DFT results

According to r2SCAN+rVV10, hexafluorobutadiene adsorbed on bare GaAs(110) (0.74 intact molecules per nm²) has a d<sub>min</sub>(C_ads-Ga_surf) of 2.05 angstrom, a d<sub>min</sub>(C_ads-As_surf) of 2.00 angstrom, a maximum adsorption-induced C–C bond length change of 0.178 angstrom and a maximum adsorption-induced C–F bond length change of 0.083 angstrom.